Calculations on FeCo<sub>2</sub>NiB<sub>4</sub> (space group #6) (+2% uniaxial strain along [010]) with PET-OMat-S (machine-learned potential) yield a ΔE vs. the undeformed cell of 2.308 meV/atom and a uniaxial stress (tension positive) of 4.874 GPa.
With DFT (PBEsol), we obtain for InAlSb2 (space group P3m1) (-0.5% biaxial strain in the (0001) plane) a ΔE vs. the undeformed cell of 0.515 meV/atom and a mean biaxial stress (tension positive) of -0.529 GPa.
With DFT (PBEsol), we obtain for SnGeSi4 (space group Imm2) (+1.5% biaxial strain in the (001) plane, other dimensions held) a ΔE vs. the undeformed cell of 5.360 meV/atom and a mean biaxial stress (tension positive) of 2.518 GPa.
With CHGNet 0.3.0 (machine-learned potential), we obtain for hcp Ni (space group #194) (-1.6% biaxial strain in the (11-20) plane) a ΔE vs. the undeformed cell of 5.505 meV/atom and a mean biaxial stress (tension positive) of -4.585 GPa.